Calculated properties

r2SCAN+rVV10 run on TlCaYCl6 (P-31c) finished: Tl 6s orbital occupancy per atom = 2.0, normalized first moment of the occupied Tl 6s projected density of states about the VBM = -2.71 eV, Tl 6p orbital occupancy per atom = 0.7, Y 4d orbital occupancy per atom = 1.6, Cl 3p orbital occupancy per atom = 5.5, normalized first moment of the occupied Cl 3p projected density of states about the VBM = -1.94 eV
r2SCAN with spin–orbit coupling run on Cs2CeSc2S6 (C2/m) finished: valence-band spin splitting = 0.00 meV, spin-splitting coefficient α_VB = 0.00 eV Å, conduction-electron spin splitting = 0.00 meV, spin-splitting strength α in the conduction band = 0.00 eV Å
r2SCAN run on CsCuF5 (Immm) finished: V_zz at the Cs nucleus = 8.88 ×10²¹ V/m², η of the EFG at Cs = 0.19, Cs quadrupolar coupling magnitude = 0.736 MHz, max. NQR freq. (Cs) = 0.157 MHz, V_zz at the Cu nucleus = -4.87 ×10²¹ V/m², η of the EFG at Cu = 0.03
r2SCAN run on EuPd2Al3 (P6/mmm) finished: interband ε_2 at 0.5 eV = 103, interband ε_2 at 0.75 eV = 56, interband ε_2 at 1 eV = 41, interband ε_2 at 1.25 eV = 26, interband ε_2 at 1.5 eV = 20, interband ε_2 at 2 eV = 12
r2SCAN run on La8ZnSi2 (C2/m) finished: ΔH_f = -0.3 eV atom⁻¹
r2SCAN+rVV10 run on Rb3Y2ScS6 (C2/m) finished: energy offset between the first and second valence bands = 0.00 eV
r2SCAN run on NaCaNi (P-3m1) finished: μ_0M = 0.022 T, spin polarization at the Fermi level = 14 %
r2SCAN run on La2Au2Zn (C2/m) finished: DOS at E_F with SOC = 0.86 per eV per atom
r2SCAN run on Ho(TeO3)Cl (Pnma) finished: average atomic basin volume of holmium from Bader analysis = 13.4 Å³, average atomic basin volume of tellurium from Bader analysis = 21.1 Å³, average atomic basin volume of chlorine from Bader analysis = 32.8 Å³, average atomic basin volume of oxygen from Bader analysis = 16.1 Å³
r2SCAN+rVV10 run on AgCuZrTe3 (C2/m) finished: electron band mass = 0.84 m_e
r2SCAN+rVV10 run on C16H20CoN14S2 (P-1) finished: mean atomic volume = 10 Å³ per atom
r2SCAN+rVV10 shifted to the HSE06 gap run on SrCaSe2 (P4/mmm) finished: long-wavelength refractive index = 2.21, ε_∞ = 4.89, index of refraction at 589 nm = 2.32, birefringence in the long-wavelength limit = 0.001, optical anisotropy Δn (589 nm) = 0.002, Abbe number = 15
r2SCAN run on Lu2(CN2)3 (R-3c) finished: shear modulus of elasticity = 26.6 GPa, Young's modulus = 72.4 GPa, Poisson's ratio (μ) = 0.36, crystallographic density D_x = 4.67 g/cc, bulk modulus under hydrostatic loading = 69.9 GPa, universal anisotropy = 2.8
r2SCAN run on MgPt4Zn8 (I4/mmm) finished: lightness (L*) = 83, CIELAB a* = 2, color parameter b* = 14, CIELAB chroma C* = 14
r2SCAN run on Ba2Ag4AuZn3 (P-4m2) finished: Zn 3d orbital occupancy per atom = 10, centroid of the occupied Zn 3d PDOS (E_F = 0) = -7.50 eV
r2SCAN+rVV10 run on Y2CuTe4 (Fd-3m) (remark: metallic, and in good metals electrons carry most of the heat) finished: Pugh's ductility index (B/G) = 3.47, longitudinal sound velocity = 3.54 km/s, v_t = 1.62 km/s, mean acoustic wave velocity = 1.82 km/s, Debye temp. = 171 K, minimum lattice thermal conductivity = 0.38 W/m·K